First-principles data

- α-cristobalite SiO₂(101) slab with 4.9 single Si–OH groups per square nanometer of surface, reaction B-O-H* + GaMe3 → B-O-GaMe2* + CH4 (next cycle's ligand exchange; following O-H* + BCl3 → O-BCl2* + HCl and then O-BCl2* + H2O → O-BCl(OH)* + HCl and then O-BCl(OH)* + H2O → O-B(OH)2* + HCl; the grafted B is bonded to one O of the surface), 1.63 nm² cell: transition-state theory on HSE06-D3(BJ)//r2SCAN+rVV10 with a ωB97M-V cluster correction (remark: r2SCAN+rVV10 missed its lab check on barriers) log10(kf/s⁻¹) at 300 °C starting from the adsorbed pre-reaction complex 3.6, log10(kf/s⁻¹) at 400 °C starting from the adsorbed pre-reaction complex 5.0